Computed values

AgHg4SbSe3 (P-43m) / r²SCAN+rVV10 / computed band-gap energy 0.0 eV
Na6Cd2O2(O2)3 (R3m) / derived from G₀W₀@HSE06 / G0W0 correction to the HSE06 band gap 1.51 eV
Zn3In2N4 (P42/nmc) / r2SCAN / enthalpy of formation 0.1 eV/atom
Ag2CdI4 (I-42m) / r²SCAN+rVV10 / mass per unit volume 5.41 g/cc / energy relative to competing phases 21 meV per atom / cohesive energy of the solid 2.36 eV/atom
CoMnF6 (P2/c) / r²SCAN+U / maximum magnetic moment on an individual atom 3.26 μB / magnetization 0.00 T / energy change from FM to the most stable non-FM ordering -93 meV per magnetic atom
ScSBr (Pmmn) / r²SCAN+rVV10 / volume per atom 25 Å^3/atom
orthorhombic perovskite ScAlO3(112) / r2SCAN / specific surface energy 1.7 J/m^2
Al2ZrN3 (P3m1) / r2SCAN / enthalpy of formation -1.7 eV/atom
Fe4Be3Si (I4/mcm), double counting: fixed, bands: pbesol, kelvin: 600 / PBEsol+DMFT at 600 K with a fixed double counting, paramagnetic / DMFT bandgap E_g in the PM phase 0.0 eV / m*/m_band (DMFT) 2.12 / γ per formula unit (DMFT) 71.4 mJ/(mol K²) / largest long-lived local moment along one axis in paramagnetic DMFT 0.81 μB / maximum instantaneous local moment along a single axis (DMFT) 1.81 μB
Y2SbO5 (I4mm) / r²SCAN+rVV10 / mass per unit volume 5.42 g/cc / energy relative to competing phases 308 meV per atom / cohesive energy of the solid 6.05 eV/atom / DOS(E_F) 0.07 per eV per atom
CdFe4V2O12 (R3m) / r²SCAN+U / computed direct band gap 2.19 eV
Fe7Ge (I4/mmm) / r2SCAN / volume per atom 12 Å^3/atom
Si3N4 (Pnma) / HSE06 / computed band-gap energy 5.0 eV; vs lab value: Si3N4 (amorphous): band gap = 5.0 eV (stoichiometric)
Cu5RuO4 (P-1) / r2SCAN / volume per atom 11 Å^3/atom
YCrNbO7 (P-1) / r²SCAN+rVV10 / computed direct band gap 2.43 eV
Ni3ZrO5 (P-1) / r²SCAN+U / volume per atom 10 Å^3/atom
BaMnZn2GeAs (Cmcm) / r2SCAN / volume per atom 22 Å^3/atom
ZrMn2GaGe (I4mm) / r2SCAN / incompressibility 104 GPa
VCo3Be2 (Cmmm) / r2SCAN / modulus of rigidity 127 GPa / E 314 GPa
CoGaNbS4 (Pm) / r²SCAN+rVV10 / mass per unit volume 4.61 g/cc / energy relative to competing phases 48 meV per atom / cohesive energy of the solid 4.78 eV/atom / DOS(E_F) 0.17 per eV per atom
FeHf2ZrN5 (C2/m) / r2SCAN / enthalpy of formation -1.4 eV/atom
CuIn3Si2 (P-3m1) / r2SCAN / enthalpy of formation 0.1 eV/atom
Co2PtSb (I-4m2) / r2SCAN / computed band-gap energy 0.0 eV
IrPtSnSiSb (P21) / r²SCAN+rVV10 / energy relative to competing phases 83 meV per atom / cohesive energy of the solid 5.46 eV/atom / DOS(E_F) 0.30 per eV per atom